First-principles data

When Ga2Al3B3As8 (P-6m2) is calculated with r2SCAN+D3(BJ), the reflectance at 589 nm is 28.11 %, the refractive index at 589 nm is 2.171, the extinction coefficient at 589 nm is 1.423, the refractive index at 193 nm is 1.522 and the extinction coefficient at 193 nm is 2.263.

We ran r2SCAN meta-GGA on Y4ZnPdAu2Al8 (Cm) (+3% uniaxial strain along [001], other dimensions held) and found that its density of states within about 0.4 eV of the Fermi level is 0.352 states/eV per atom, its energy relative to the unstrained cell is 9.204 meV/atom and its uniaxial stress, positive in tension is 4.946 GPa.

When LaInGeN2O2 (P3m1) is calculated with DFT (PBEsol), the electron effective mass is 0.35 m_e.

When Cs2PdF3Cl (Amm2) is calculated with PET-MAD-S 1.6 (machine-learned potential), the formation energy is -2.21 eV/atom.

We ran r2SCAN+D3(BJ) on C22H10Cl4N2 (P-1) (at 6 GPa) and found that its electron effective mass is 1.02 m_e.

We ran r2SCAN meta-GGA on Au5Ag4Sb (P3m1) (at 4 GPa) and found that its volume is 19.8 Å³/atom.

When ordered V2Al0.5Ga0.5 (Cmmm) is calculated with DFT (PBEsol), the density of states within about 0.2 eV of the Fermi level is 0.893 states/eV per atom.

When CrP2 (P-6m2) is calculated with HSE06 hybrid DFT, the electron effective mass is 0.61 m_e.

When Sc5P4S (I4/mmm) is calculated with r2SCAN meta-GGA, the density of states within about 0.2 eV of the Fermi level is 0.190 states/eV per atom, the shear modulus (Hill average) is 72.80 GPa, the Young's modulus (Hill average) is 176.9 GPa, the elastic constant C11 is 195.4 GPa, the elastic constant C12 is 77.40 GPa and the elastic constant C13 is 38.06 GPa.

When Na5AgAs2S8 (Pm) (+0.75% uniaxial strain along [010]) is calculated with r2SCAN meta-GGA, the longest distance from Na to its first shell of neighbours is 2.805 Å.

When Ta5W3 (R32) (+1% uniaxial strain along [0001]) is calculated with DFT (PBEsol), the calculated band gap is 0.00 eV.

When Ba2GaNbO6 (Fm-3m) is calculated with SCAN, the formation energy is -2.95 eV/atom.

When 3R-AgGaO2 (+1.6% uniaxial strain along [0001]) is calculated with WC, the electron effective mass is 0.29 m_e.

We ran DFT (PBEsol) on Mn4HgO5 (I4/m) (spins ferromagnetic) and found that its density of states within about 0.4 eV of the Fermi level is 0.350 states/eV per atom, its spin polarisation near the Fermi level is 52.76 % and its largest spin moment on one atom is 4.294 μB.

We ran DFT (PBEsol) on half-Heusler TiPtGe (F-43m) (-0.75% uniaxial strain along [110]) and found that its calculated smallest direct gap is 1.776 eV.

We ran PET-OMAD-S (machine-learned potential) on Ba3In2Bi4 (C2/m) (+1.5% uniaxial strain along [001]) and found that its energy relative to the unstrained cell is 0.756 meV/atom and its uniaxial stress, positive in tension is 0.400 GPa.